Within rev-vdW-DF2//r2SCAN+rVV10, the etch step (*Si)(*SiH)Si(OH)2 + HF(g) → (*SiH)SiF(OH)2 + *SiH (HF breaking the Si-Si back bond; once the site has reacted with 1 H2O) on Si(110), with one H on each top Si atom (1.25 nm² cell) (remark: not checked against measurements) is found to have an adsorption energy before reaction (negative if bound) of -0.54 eV and a reaction energy (from the separated reactants to the product) of -1.89 eV.